{"compound": "bare Ru(0001)", "system": "(cyclopentadienyl)tris(dimethylamido)hafnium adsorbed on a full inhibitor layer of 3-hexyne (bound by hexyne → C6H9* + ½ H2; 3.2 per nm²), less one molecule per cell,, 1.57 nm² cell, gas at 10 Pa", "method": "transition-state theory on optB88-vdW//r2SCAN+rVV10", "remark": "not checked against measurements; with estimated vibrations", "lg θeq for molecular adsorption at 250 °C, with no reactions considered": -7.2}
{"compound": "a-SiO₂ (4.1 OH/nm²)", "system": "HCOOH adsorbed, at a gas pressure of 10 Pa, in a 1.45 nm² simulation cell", "method": "transition-state theory on r2SCAN+rVV10", "remark": "not checked against measurements; one patch of a glass that a learned potential made; the slab has a lower form", "lg θeq for molecular adsorption at 250 °C, with no reactions considered": -5.0}